Computed values

HfO2 (Pca2_1), Y–H defect pair (Y_Hf–H_i), charge state -1, total spin 1/2, approximate point group C1 by r2SCAN on HSE06 geometries (remark: this charge is never the stable one; the electron may be partly the host's own) → net spin on all the H atoms 0.47 electrons, net spin on all the Hf atoms 0.09 electrons, net spin on all the O atoms 0.45 electrons, net spin on all the Y atoms 0.00 electrons
rutile SnO2 (P42/mnm), Zn on Sn's site next to interstitial H, charge 0, spin 1/2, about C1 symmetry by DD-PBE0 on HSE06 geometries → net spin on all the H atoms 0.00 electrons, net spin on all the O atoms 1.02 electrons, net spin on all the Sn atoms -0.01 electrons, net spin on all the Zn atoms 0.00 electrons
monoclinic ZrO2 (P2_1/c), Y–H defect pair (Y_Zr–H_i), charge state -1, total spin 1/2, approximate point group C1 by PBEsol on HSE06 geometries (remark: this charge is never the stable one) → net spin on all the H atoms 0.01 electrons, net spin on all the O atoms 0.31 electrons, net spin on all the Y atoms 0.00 electrons, net spin on all the Zr atoms 0.68 electrons
ordered Hf0.5Zr0.5O2 (Pc), Y–H defect pair (Y_Hf–H_i), polar orthorhombic phase, alternating Hf/Zr (001) layers, charge state +1, S = 1/2, approximately C1 symmetry by r2SCAN on HSE06 geometries → net spin on all the H atoms 0.00 electrons, net spin on all the Hf atoms -0.01 electrons, net spin on all the O atoms 1.04 electrons, net spin on all the Y atoms 0.00 electrons, net spin on all the Zr atoms -0.03 electrons
hexagonal La2O3 (P-3m1), Sr–H defect pair (Sr_La–H_i), q = -1, S = 1/2, approximate Cs symmetry by r2SCAN on HSE06 geometries (remark: this charge is never the stable one) → net spin on all the H atoms 0.62 electrons, net spin on all the La atoms 0.01 electrons, net spin on all the O atoms 0.38 electrons, net spin on all the Sr atoms 0.00 electrons